r²SCAN run on monoclinic KLaTi2O6 (C2/m), N_O defect (4-fold site), 1 in 18 finished: total magnetization of the cell = 1 μ_B, maximum site-projected spin moment = 0.699 μ_B
HSE06+D3(BJ) run on monoclinic NbTeBr3 (P2/c), neutral Cu_i defect, 40-atom cell finished: total magnetization of the cell = 1 μ_B, maximum site-projected spin moment = 0.809 μ_B
r²SCAN+D3(BJ)-ATM run on monoclinic NbSeI3 (C2/c), Sb_Se defect, 1 in 8 finished: total magnetization of the cell = 1 μ_B, maximum site-projected spin moment = 0.253 μ_B
r²SCAN+rVV10 run on monoclinic monocalcium aluminate (P21/m), C_O defect (site 3 of 4), 12.5% C finished: total magnetization of the cell = 2 μ_B, maximum site-projected spin moment = 0.781 μ_B